Calculated properties

gadolinium bismuth oxide (Gd5Bi3O12) in Im-3m, #229 by r2SCAN (remark: the magnetic order is undecided) → net magnetic moment μ 0.35 Bohr magnetons per atom
AgBi8Sc7(BO3)16 in P1 by r2SCANh → net magnetic moment μ 0.00 Bohr magnetons per atom